- CrGaNb2O8 (chromium gallium niobium oxide) in C2/m: HSE06 frequency of the highest optical mode at Γ in the computed cell 936.3 cm-1, maximum site-projected spin moment 2.586 μ_B
- B2 PdMn: HSE06 (remark: not the ground state) theoretical band gap 0.00 eV; vs measured: PdMn (P4/mmm): band gap = 0 eV (metallic, no gap)
- InPS3 in Immm: vdW-DF3-opt2 volume 23.4 Å^3/atom
- LiYS2 (lithium yttrium sulfide) in R-3m: PBEsol ΔEf -1.93 eV per atom
- Ba-Sr-In compound Ba2SrIn2 in P-3m1: PBEsol elastic constant C33 37.33 GPa, elastic constant C44 10.08 GPa, unscreened plasma energy averaged over polarisation directions 1.986 eV, Drude plasma frequency for light polarized in the basal plane 2.007 eV, c-axis Drude plasma frequency 1.943 eV, product of resistivity and electron mean free path, averaged over directions 42.53 10⁻¹⁶ Ω m²
- GaAsO4 (gallium orthoarsenate) in I4_1/amd: r2SCAN ε∞ (isotropic average) 3.961, directionally averaged long-wavelength refractive index 1.990
- YScIn2N4 in R3m, -3% uniaxial strain along [0001]: PBEsol energy difference ΔE with respect to the unstrained lattice 10.76 meV atom⁻¹, σ (uniaxial, tension positive) -8.883 GPa
- Cs2AgBiBr6 (CABB) in Fm-3m, +1.5% biaxial strain in the (001) plane, other dimensions held: HSE06 theoretical band gap 2.24 eV; vs measured: unstrained Cs2AgBiBr6 (elpasolite (double perovskite), Fm-3m): band gap = 2.19 eV (powder, indirect)
- In2Ga4AlN7 (indium gallium aluminum nitride) in Imm2: HISS theoretical band gap 2.62 eV
- W-Mo-Ir-Cu compound WMoIrCu in Pmmm: r2SCAN (remark: without LO-TO splitting) maximum zone-center phonon frequency (no LO-TO splitting) 234 cm-1
- D03 triiron aluminide: LDA (remark: doubtful: the run may have ended in a false, metastable or unconverged electronic or spin state) net magnetic moment μ 0.77 μ_B/atom; vs measured: saturation moment per atom = 1.3 μB
- Al2InP2Sb in P3m1: PET-MAD-S 1.6 (machine-learned potential) min. optical phonon freq. at Γ (imag. as negative) 46.78 cm-1
- Mg-Pt-Zn compound Mg3Pt4Zn in I4/mmm: PBEsol volume 14.9 Å^3/atom
- Ga2SeS in R3m, +2% biaxial strain in the (0001) plane: rev-vdW-DF2 theoretical band gap 0.65 eV
- AlZnBTe4 in I-4: PBEsol ΔEf -0.12 eV per atom
- Al2GaB2Sb5 in R3m: PBEsol min. optical phonon freq. at Γ (imag. as negative) 35.93 cm-1